First-principles data

PBEsol on HSE06 geometries run on baddeleyite-type hafnium dioxide, complex formed by H in an interstitial position and Ta incorporated on the Hf sublattice, charge -1, spin 1/2, about C1 symmetry, nucleus: Hf with 7 O at 2.01 to 2.28 Å, 3.9 Å from the atom with the most spin (remark: hardly checked against measurements for such a metal; the isotropic part lacks core polarization) finished: isotropic ¹⁷⁷Hf hyperfine coupling a = 8.66 MHz, axial ¹⁷⁷Hf hyperfine coupling b (A∥ = a + 2b) = 0.46 MHz